the reaction WF6* + H* → WF5* + HF* on W(110)
functional: optB88-vdW//rev-vdW-DF2
remark: the same calculation in rev-vdW-DF2 missed its lab check; an adsorbed state has a lower form, perhaps behind a barrier; only an estimate, as no saddle converged; further bonds break past the saddle
ΔE‡ from the separately adsorbed reactants: 0.77 eV

NH₃* + O* → NH₂* + OH* on Ir(100)
functional: r2SCAN+rVV10//rev-vdW-DF2
remark: the same calculation in rev-vdW-DF2 missed its lab check; a lower minimum lies just before the saddle
ΔE‡ from the separately adsorbed reactants: 0.50 eV

reaction Rh(acac)(CO)2* + H* → Rh(CO)2* + Hacac* on Rh(100), Hacac: acetylacetone (enol), acac: acetylacetonate
functional: rev-vdW-DF2
remark: this method missed its lab check; DFT didn't follow the whole path
ΔE‡ from the separately adsorbed reactants: 1.52 eV

the reaction Ru(C2H5)Cp(CO)2* + H* → RuCp(CO)2* + C2H6* on Ru(10-15) precovered with 11.8 H per nm², 1.69 nm² cell
functional: rev-vdW-DF2
remark: this method missed its lab check on clean surfaces' barriers
ΔE‡ from the separately adsorbed reactants: 1.16 eV

reaction Mo(C6H6)2* + O* → Mo(C6H6)* + cyclo[CH(O)CHCHCHCHCH]* on Mo(110) precovered with 4.6 O per nm², 1.75 nm² surface supercell
functional: optB88-vdW//rev-vdW-DF2
remark: the same calculation in rev-vdW-DF2 missed its lab check on clean surfaces' barriers; the path may rise further; only an estimate, as no saddle converged
ΔE‡ from the separately adsorbed reactants: 1.31 eV

reaction MoF₅* + SiCl₃* → MoF₄* + SiCl₃F* on the Si-terminated Mo₅Si₃(110) surface
functional: RPBE//rev-vdW-DF2
remark: a much lower path may exist; further bonds break past the saddle
ΔE‡ from the separately adsorbed reactants: 1.77 eV

Ni(TMEDA)Cl₂* + AlI₃* → Ni(TMEDA)Cl* + AlClI₃* on Al-terminated Ni₂Al₃(10-11), tmeda: tetramethylethylenediamine
functional: optB88-vdW//rev-vdW-DF2
remark: the same calculation in rev-vdW-DF2 missed its lab check; further bonds break past the saddle
ΔE‡ from the separately adsorbed reactants: 0.28 eV

reaction Zr(C₂H₅)Br₃* + H* → ZrBr₃* + C₂H₆* on Al-terminated D023-ZrAl₃(110)
functional: rev-vdW-DF2
remark: this method missed its lab check
ΔE‡ from the separately adsorbed reactants: 0.80 eV

the reaction Co(Me-amd)2* + H* → Co(Me-amd)* + HMe-amd* on Si-terminated CoSi2(111) precovered with 8.1 H per nm², 1.49 nm² cell, HMe-amd: N,N'-dimethylacetamidine, Me-amd: N,N'-dimethylacetamidinate
functional: RPBE//rev-vdW-DF2
remark: it may split as it lands; the layer has a lower arrangement that the search missed
ΔE‡ from the separately adsorbed reactants: 1.26 eV

the reaction Al(CH3CH(CH2)CH3)3* + CuCl* → Al(CH3CH(CH2)CH3)3Cl* + Cu* on Al/Cu-terminated η2-CuAl(001) (axes b < c < a)
functional: RPBE//rev-vdW-DF2
remark: a pose with a barely broken bond is lower; only an estimate, as no saddle converged
ΔE‡ from the separately adsorbed reactants: 2.19 eV

CCHCH₂CHC* + O* → CCHCHCHC* + OH* on Pt(111)
functional: rev-vdW-DF2
remark: this method missed its lab check
ΔE‡ from the separately adsorbed reactants: 1.46 eV